{"compound": "PdSbTe", "space_group": "P213", "system": "r2SCAN structure", "method": "LAK", "mean Fermi velocity [×10⁵ m/s]": 5.65}
{"compound": "amorphous InGaZnO4 with 6.9 OH per nm²", "system": "surface In atom (bonded to 5 O; 1.4 Å below the surface's top heavy atom)", "method": "r2SCAN ΔSCF on r2SCAN+rVV10 geometries", "remark": "its lab check passed, but had no case like this; one small patch, and a learned potential made the glass; the surface is metastable, as it has a lower form", "core-level In 3d5/2 binding-energy shift (relative to the substrate's own line) [eV]": 0.70, "initial-state part of the In 3d5/2 shift (relative to the substrate's own line) [eV]": 0.38, "final-state (screening) part of the In 3d5/2 shift (relative to the substrate's own line) [eV]": 0.32}
{"compound": "vapor-phase ligand metathesis of RhF6 with SiH2Cl2 giving RhHF5 and SiHCl2F", "method": "ωB97X-D3(BJ)", "remark": "a species has a lower, rearranged form", "reaction entropy at 298 K and 1 bar [J/(mol K)]": 45.9, "zero-point contribution to the reaction enthalpy [kJ/mol]": -2.3}
{"compound": "amorphous 2:2:1 indium-gallium-zinc oxide", "system": "O atom (bonded to 3 Ga at 1.85 to 1.99 Å) (the higher in coupling of 2 such), defect-free, quenched sample 7", "method": "r2SCAN with semicore states", "remark": "such values missed their lab check; a learned potential made the glass", "quadrupole coupling C_Q of ¹⁷O [MHz]": 5.73}
{"compound": "AlCl on Al/Ni-terminated NiAl(110) with 10.7 preadsorbed O atoms/nm²", "system": "0.94 nm² cell", "method": "rev-vdW-DF2", "shortest bond from adsorbate Al to surface Ni [Å]": 2.69, "shortest bond from adsorbate Al to surface Al [Å]": 2.86, "Al-Cl bond length within the adsorbate [Å]": 2.09}
{"compound": "2H-MoS2 (P63/mmc) substitutionally doped with vanadium to 3.7×10²⁰ cm⁻³ (2% of the molybdenum sites)", "system": "bulk layered crystal, periodic array of neutral dopants, at the undoped r2SCAN+rVV10 lattice, no spin-orbit coupling", "method": "LAK on r2SCAN+rVV10 geometries", "remark": "the same calculation in HSE06 missed its lab check", "calculated change in the band gap (undoped host with as many holes in jellium) [eV]": 0.002, "optical effective mass (undoped host with as many holes in jellium) [m_e]": 0.781, "unscreened plasma energy (undoped host with as many holes in jellium) [eV]": 0.807}
{"compound": "Mo(110) slab with a p(2×1) array of O adatoms in threefold-coordinated hollows (½ monolayer)", "system": "F atom (bonded to 3 Mo of the surface; one of 2 alike) of reacted F2 (split into 2 × F (on Mo)), coverage 0.89 per nm²", "method": "PBEsol ΔSCF on r2SCAN+rVV10 geometries", "remark": "not checked against measurements; other products may be lower", "core-level F 1s binding-energy shift (relative to F bonded to F in gaseous F2, after adding the adsorbate-free surface's work function) [eV]": -7.21}
{"compound": "amorphous 3:1:2 indium-gallium-zinc oxide", "system": "O atom (neighbours Ga at 1.90 Å (which has 5 O), Zn at 1.91 Å (5 O), In at 2.08 Å (5 O); 2.57 Å from the defect) at an O vacancy (charge +2; the missing O was bonded to 3 In and 1 Zn; nearest metals In at 2.4 Å, In at 2.5 Å, In at 2.6 Å, Zn at 2.8 Å and In at 3.5 Å)", "method": "HSE06 on r2SCAN geometries", "remark": "such values missed their lab check; a learned potential made the glass", "quadrupole coupling C_Q of ¹⁷O [MHz]": 5.05, "field-gradient asymmetry η": 0.70}
{"compound": "an adlayer of NH2 on Si-terminated NbSi2(10-12)", "system": "1.53 nm² cell", "method": "r2SCAN+rVV10//rev-vdW-DF2", "remark": "not checked against measurements; the surface itself rearranges", "mean formation energy per adsorbate (7.8 per nm², against NH3(g) and H2(g)) [eV]": -0.85, "mean formation energy per adsorbate (9.8 per nm², against NH3(g) and H2(g)) [eV]": -0.72, "mean formation energy per adsorbate (11.7 per nm², against NH3(g) and H2(g)) [eV]": -0.57, "mean formation energy per adsorbate (13.7 per nm², against NH3(g) and H2(g)) [eV]": -0.45}
{"compound": "amorphous In-Ga-Zn oxide (In:Ga:Zn = 1:3:2)", "system": "O atom (bonded to 2 Ga and 1 Zn; 3.01 Å from the defect) at interstitial H (charge +1; as a hydroxyl; nearest metals Ga at 2.5 Å, Zn at 2.6 Å, Zn at 2.6 Å, Zn at 2.7 Å and Zn at 2.7 Å)", "method": "r2SCAN", "remark": "not checked against measurements; a learned potential made the glass; without the cell's charged background, about 0.2 eV higher per unit of positive charge; with the core hole its sign may differ", "initial-state O 1s binding-energy shift (relative to its element's mean in the defect-free film) [eV]": 0.39, "initial-state O 1s binding-energy shift (relative to the same atom without the defect) [eV]": 0.03}
{"compound": "Al3Ni", "space_group": "Pnma", "system": "(001) top surface, current in that plane and perpendicular to [100], single crystal with fully diffuse surfaces", "method": "r2SCAN + a Boltzmann size-effect model", "remark": "not checked against measurements; its bulk resistivity comes from a calculation that missed its lab check", "square-wire resistivity at 295 K (5 nm wide) [μΩ cm]": 34.9, "square-wire resistivity at 295 K (10 nm wide) [μΩ cm]": 23.5, "square-wire resistivity at 295 K (20 nm wide) [μΩ cm]": 17.6}
{"compound": "HfO2(-111) (monoclinic phase, bare surface)", "system": "etch step CF4(g) → CF3 (on 1 O) + F (on 1 Hf) (CF4 breaking its C-F bond), 1.31 nm² cell", "method": "r2SCAN+rVV10", "zero-point correction to the activation barrier (from the adsorbed state) [eV]": -0.05, "zero-point correction to the transition-state energy (relative to the separated reactants) [eV]": -0.03, "zero-point correction to the adsorption energy before reaction [eV]": 0.02, "zero-point correction to the reaction energy (from the separated reactants to the product) [eV]": 0.03}
{"compound": "the reaction CH2CH* → CH2C* + H* on Al/Sc-terminated Al3Sc(111)", "method": "harmonic transition-state theory on r2SCAN+rVV10//rev-vdW-DF2", "remark": "the same calculation in rev-vdW-DF2 missed its lab check on barriers", "log10 of the forward rate constant in s⁻¹ (200 °C)": 3.1, "log10 of the forward rate constant in s⁻¹ (300 °C)": 4.9, "log10 of the forward rate constant in s⁻¹ (400 °C)": 6.2, "log10 of the backward rate constant in s⁻¹ (300 °C, per site at unit coverages)": 3.1}
{"compound": "dissociation of adsorbed H2O into adsorbed OH and adsorbed H on the Ru/Si-terminated (110) surface of CsCl-type RuSi", "method": "harmonic transition-state theory on optB88-vdW//rev-vdW-DF2", "remark": "the same calculation in rev-vdW-DF2 missed its lab check on barriers", "log10 of the forward rate constant in s⁻¹ (200 °C)": 5.2, "log10 of the forward rate constant in s⁻¹ (300 °C)": 6.3, "log10 of the forward rate constant in s⁻¹ (400 °C)": 7.1, "log10 of the backward rate constant in s⁻¹ (300 °C, per site at unit coverages)": 2.8, "log10 of the reaction probability per collision from the gas (300 °C)": -5.1}
{"compound": "gas-phase reaction MoI3 + SiH4 → MoHI2 + SiH3I", "method": "CCSD(T)//PBE0-D3(BJ)", "remark": "not checked against measurements; the saddle lies below the separated products; oxidative addition wasn't searched", "activation enthalpy at 298 K (one step, from separated reactants) [kJ/mol]": 48.2}
{"compound": "Zr5Sn3P", "space_group": "P63/mcm", "system": "r2SCAN structure", "method": "r2SCAN+SOC", "ballistic conductance per area (across the (0001) plane) [×10¹⁵ S/m²]": 0.360, "ballistic conductance per area (across the (10-10) plane) [×10¹⁵ S/m²]": 0.235, "ballistic conductance per area (across the (11-20) plane) [×10¹⁵ S/m²]": 0.238, "ballistic conductance per area (across the (10-11) plane) [×10¹⁵ S/m²]": 0.331}
{"compound": "SiHMe3 adsorbed on Ir(111), with a quarter layer of O in fcc hollows (2×2)", "system": "coverage 0.98 per nm², intact", "method": "r2SCAN+rVV10", "remark": "at best metastable, as a reacted form is lower in r2SCAN+rVV10", "shortest bond from adsorbate H to surface Ir [Å]": 1.66, "largest change in Si-H bond length on adsorption [Å]": 0.109, "largest change in Si-C bond length on adsorption [Å]": -0.020}
{"compound": "gaseous SiCl2(OEt)", "system": "name: dichloro(ethoxo)silicon", "method": "r2SCAN-D4//ωB97X-D3(BJ)", "remark": "not checked against measurements", "vertical ionization energy [eV]": 8.48, "adiabatic ionization energy [eV]": 7.25, "vertical electron affinity [eV]": 1.12, "adiabatic electron affinity [eV]": 2.32, "anion vertical detachment energy [eV]": 3.26}
{"compound": "elementary step CH2CH* → CH2* + CH* on TiN(100) with mixed N/Ti termination", "method": "RPBE//rev-vdW-DF2", "activation barrier from the adsorbed reactant [eV]": 2.52}
{"compound": "Si-terminated hexagonal MoSi2(10-11) with adsorbed SiBr4", "method": "detailed balance with unit sticking on optB88-vdW//rev-vdW-DF2", "remark": "the same calculation in rev-vdW-DF2 missed its lab check on binding energies", "log10 of the desorption rate constant in s⁻¹ (200 °C)": 10.2, "log10 of the desorption rate constant in s⁻¹ (300 °C)": 11.3, "log10 of the desorption rate constant in s⁻¹ (400 °C)": 11.9}
{"compound": "NiSi", "space_group": "Pnma", "system": "H trapped at a vacancy of Ni, H next to 1 Ni and 1 Si", "method": "RPBE on rescaled r2SCAN geometries", "remark": "not checked against measurements", "binding energy of interstitial H to the vacancy (positive if they attract, without zero-point energy) [eV]": 0.32, "binding energy of interstitial H to the vacancy (positive if they attract, with zero-point energy from r2SCAN) [eV]": 0.30}
{"compound": "N2_ad → 2 N_ad on Rh(111) with a preadsorbed Cl layer of 7.0 atoms nm⁻²", "system": "1.01 nm² cell", "method": "r2SCAN+rVV10//rev-vdW-DF2", "remark": "the same calculation in rev-vdW-DF2 missed its lab check on clean surfaces' barriers; the layer rearranges into a higher form than its reference, and a lower one may exist; the slab's lower magnetic state isn't used; it binds differently on the clean surface", "energy of the transition state less that on the clean surface, both relative to the gas [eV]": 1.76}
{"compound": "(001) silicon with HfO2 over an interlayer of SiO2", "system": "mean line of the regular O atoms inside the amorphous HfO2 in a stack", "method": "HSE06 ΔSCF", "remark": "one small model of the interface; includes this model's interface dipole", "core-level O 1s binding energy (from the valence band maximum of Si, calibrated to one measured line) [eV]": 530.63}
{"compound": "methylated amorphous SiO2 as a model for SiOCH, with 2.8 Si–CH3 nm⁻² and 1.4 OH nm⁻²", "system": "reaction O-[C3H9Si]* + Ru(EtCp)2 → O-Ru(EtCp)* + [C3H9Si]EtCp (Ru(EtCp)2 = bis(ethylcyclopentadienyl)ruthenium) at a full inhibitor layer of hexamethyldisilazane (bound by SiMe3(NHSiMe3) + H* → SiC3H9* + SiC3H11N; 0.7 per nm²), 1.45 nm² cell", "method": "optB88-vdW//r2SCAN+rVV10", "remark": "not checked against measurements; from a constrained structure, not a true saddle; one patch of a glass that a learned potential made; the slab may have a lower form", "transition-state energy (relative to the separated reactants) [eV]": 3.31, "activation barrier (from the adsorbed state) [eV]": 4.28}
{"compound": "the reaction AlH(CH3)Br* → AlH(CH3)* + Br* on Al-terminated Al3Ti(110)", "method": "RPBE//rev-vdW-DF2", "activation barrier from the adsorbed reactant [eV]": 0.11, "energy of the transition state relative to the gas-phase reactant [eV]": -1.06}
{"compound": "As_2O≡Ga• near Al2O3 on cation-terminated In0.5Ga0.5As(001)", "system": "0.5 Å into the In0.5Ga0.5As from interface 1, the upper cation-terminated (001) face of In0.5Ga0.5As against Al2O3, total charge +1, reaction: Ga-H → bare Ga + H in a nearby bond", "method": "HISS", "remark": "one path at one site in one model; the bonds that change differ from those named; not checked against measurements", "energy of the final state relative to the neutral passivated site alone and a hole at the valence edge of In0.5Ga0.5As [eV]": 0.50}
{"compound": "bare W(110)", "system": "(cyclopentadienyl)tris(dimethylamido)hafnium adsorbed on a full inhibitor layer of aniline (bound by aniline → C6H6N* + ½ H2; 2.0 per nm²), 1.48 nm² cell", "method": "transition-state theory on r2SCAN+rVV10", "remark": "not checked against measurements; its electronic state is in doubt; with estimated vibrations", "Arrhenius activation energy of molecular desorption (250 °C) [eV]": 1.00, "log10 of the prefactor of molecular desorption in s⁻¹ (250 °C)": 19.1, "log10 of the rate constant of molecular desorption in s⁻¹ (150 °C)": 7.1, "log10 of the rate constant of molecular desorption in s⁻¹ (250 °C)": 9.5, "log10 of the rate constant of molecular desorption in s⁻¹ (350 °C)": 11.0}
{"compound": "an isolated pair of neutral I and Re atoms", "system": "lowest electronic state found, relative to the separate atoms", "method": "scalar-relativistic ωB97M-V", "remark": "not checked against measurements; lacks spin-orbit coupling, which matters here", "interaction energy (2 Å apart) [eV]": 2.209, "interaction energy (2.2 Å apart) [eV]": -0.790, "interaction energy (2.4 Å apart) [eV]": -1.803}
{"compound": "zinc-blende AlAs", "space_group": "F-43m", "system": "N on As's site, with the pure elements as reservoirs", "method": "HSE06", "remark": "not checked against measurements", "formation energy with Fermi level in mid gap [eV]": 0.47, "most stable charge with Fermi level in mid gap [e]": 0.00, "formation energy with Fermi level at valence band top (charge 0) [eV]": 0.47}
{"compound": "P substituting for Cu at the (101)[010] symmetric tilt grain boundary in θ-CuAl2", "system": "one solute atom per 0.92 nm²", "method": "RPBE", "remark": "not checked against measurements; a lower structure of the clean boundary exists", "Rice-Wang change in the work of separation per solute atom (negative if embrittling) (solute at its most stable site on either fracture surface) [eV]": -0.86}
{"compound": "Ruddlesden-Popper Sr3Ti2O7 with 2 La for Sr and 2 Al for Ti in 2 formula units", "system": "lowest arrangement found, stress-free, space group P21/m, the ideal Ruddlesden-Popper cell's axes a ≤ b", "method": "PBEsol", "remark": "not checked against measurements; its symmetry isn't settled", "lattice constant a [Å]": 3.817, "lattice constant b [Å]": 3.817, "lattice constant c [Å]": 20.146, "volume per formula unit [Å³]": 146.76, "mean bond angle at the anions that join octahedra [degrees]": 173.3}
{"compound": "diamond cubic Si", "space_group": "Fd-3m", "system": "interstitial Cl", "method": "r2SCAN", "distance from the Cl atom to its nearest neighbour, Si (charge +1) [Å]": 2.11}